{"compound": "V at the (10-12)[1-210] symmetric tilt grain boundary in hcp Ru", "system": "substituting for Ru 2.9 Å from the boundary plane, one solute atom per 0.69 nm²", "method": "r2SCAN", "remark": "this method missed its lab check", "solute segregation energy, referenced to a substitutional site in bulk Ru (negative values favour segregation) [eV]": -0.15}